## isolated neutral Zr–Xe atom pair, lowest electronic state found, interaction energy divided by the bare nuclear Coulomb repulsion
scalar-relativistic r²SCAN results
remark: not checked against measurements; r2SCAN's free Zr atom has a configuration that isn't the lowest in CCSD(T)
V(r)/[Z₁Z₂e²/(4πε₀r)] at a separation of 3 Å: -1.87e-07
V(r)/[Z₁Z₂e²/(4πε₀r)] at a separation of 3.25 Å: -7.57e-06

## ZrN (Fm-3m), vacancy-assisted nickel migration, N sublattice, paired with V_N, rich limits at the elemental references or the onset of spontaneous vacancy formation, other compounds not considered
optB86b-vdW on r²SCAN geometries results
remark: the same calculation in r2SCAN missed its lab check; diffusion in real samples may be far faster
E_a for diffusion, equilibrium c_v, Zr-rich: 3.02 eV
E_a for diffusion, equilibrium c_v, N-rich: 5.84 eV

## a free-standing (001) film of 6 cation layers cut from polar orthorhombic (Pca21) Hf0.5Zr0.5O2, polar axis c, Hf and Zr in alternate planes, with 1 HF taken up on each face per 26 Å² cell, faces named by its polarization as cut
HSE06 on r²SCAN+rVV10 geometries results
remark: not checked against measurements; the film left that phase as it relaxed, and what it became depends on the search; sensitive to the arrangement of H
vacuum level difference between the polar faces (positive minus negative): 0.00 eV

## gaseous YCp2(NH2)
PBE0-D3(BJ) results
smallest Y-C interatomic distance, central atom to ligand: 2.632 angstrom
r_max(Y–C), central atom to ligand: 2.641 angstrom
d_Y-N (central atom-ligand bond): 2.149 angstrom
IAO atomic charge at the Y center: 1.26 e
atoms-in-molecules (AIM) charge of the central Y atom: 2.00 e

## Al2MgO4 spinel, lanthanum-for-aluminum substitution
r²SCAN with HSE06 band edges results
remark: a further charge may be stable
upper limit of the stable charge-state range: 1 e
lowest value of q among the stable charge states: 0.00 e

## hydrogenated amorphous silicon carbide (a-SiC:H, 42 at.% H, Si40C44H60 cell), reaction Si-Si + HF → Si-F + H-Si of one molecule with one Si-Si bond, selected typical bond: 2.48 Å, target Si coordination: 3 C and 1 Si, leaving Si coordination: 3 C and 1 Si, angles to the bond at the leaving atom: 99°, 107°, 110°
r²SCAN on r²SCAN+rVV10 geometries results
remark: not checked against measurements; the glass is a bond-switching model
encounter complex energy relative to the infinitely separated molecule and glass: -0.27 eV

## t-ZrO2 (space group P42/nmc) co-doped with 6.25% Al and 3.12% Ge on cation sites plus 1.56% compensating V_O per O site, fully relaxed, single Zr29Al2GeO63 SQS
HSE06 hybrid DFT results
remark: not checked against measurements; the tetragonal cell is distorted, and is tetragonal only on average
theoretical energy band gap (counting any defect levels): 5.57 eV

## H2O2 on the Si(100)-(2×1):F surface, one F on every dimer atom, non-dissociative adsorption, θ = 0.85 nm⁻²
r²SCAN+rVV10 results
remark: not checked against measurements; at best metastable, as a reacted form is lower in r2SCAN+rVV10
adsorption energy (negative if bound): -0.51 eV

## amorphous Si2N2O surface terminated with 1.7 NH2, 3.4 OH and 3.4 NH groups per nm², reaction N-H* + PH2(tBu) → N-PH2* + isobutane (PH2(tBu) = (tert-butyl)phosphine), lateral cell area 1.18 nm², under 10 Pa of gas
transition-state theory on HSE06-D3(BJ)//r²SCAN+rVV10 results
remark: r2SCAN+rVV10 missed its lab check on sticking probabilities; its edge-sharing tetrahedra may be unusually reactive; one patch of a glass that a learned potential made; the slab has a lower form; with estimated vibrations
log10 of the forward rate constant from the adsorbed state (s⁻¹) at 250 °C: -19.0

## splitting of chemisorbed AlBrCl2 into adsorbed AlCl2 and a bromine adatom on Al-terminated Al3Ta(110)
rev-vdW-DF2 results
length of the breaking Al-Br bond in the transition state: 4.94 angstrom
abs(ν_imag) at the TS, rigid slab: 15 cm^-1
Bader charge on the adsorbate in the transition state (net): -1.17 e
ZPE(TS) − ZPE(reactant state): -0.01 eV

## gaseous BiH3⁻, doublet, anion of: bismuth trihydride
ωB97X-D3(BJ) results
remark: the ion is at best metastable
stockholder (Hirshfeld) charge on Bi: -0.42 e
minimum Hirshfeld atomic charge q(H): -0.23 e
highest Hirshfeld charge on any H atom: -0.12 e
Hirshfeld spin on Bi: 0.62
lowest Hirshfeld spin population on a single H atom: 0.01
highest H Hirshfeld spin population: 0.18

## reaction Mo((CH3)3CNH2)((CH3)3CN)(NH2)* → Mo((CH3)3CN)(NH2)* + (CH3)3CNH2* on Mo/N-terminated β-Mo2N(001)
harmonic transition-state theory on optB88-vdW//rev-vdW-DF2 results
remark: the same calculation in rev-vdW-DF2 missed its lab check on barriers; the program warned about an electronic state; the saddle is mainly another motion than the bond's breaking
300 °C reverse rate constant per site at unit coverages, log10(k/s⁻¹): 4.8